DFT results

crystal & system & functional & remark & total energy of the uncleaved crystal at matching strain relative to that of undeformed monoclinic bulk (space group P21/c) [meV per cation] \\
\hline
Pca2_1 Hf0.5Zr0.5O2 (111) slab in vacuum (5 cation layers) & polar axis c, Hf and Zr in alternate planes, at +3% biaxial strain, with 1 × (OH⁻ added on the positive face and H⁺ added on the negative face) per 48 Å² cell & one-shot HSE06 on r²SCAN+rVV10 orbitals and geometries & not checked against measurements & 123.8 \\
Pca2_1 HfO2 (001) slab in vacuum (6 cation layers) & unpassivated film, in-plane lattice biaxially strained by -1.5%, c is the polar axis, surface names follow its pre-relaxation polarization & LDA on r²SCAN+rVV10 geometries & not checked against measurements & 49.7 \\